DFT results

Q: What does ωB97X give for Ga2KF7 (space group No. 65) (in the KSc2F7 lattice)?
A: The calculated band-gap energy is 10.28 eV.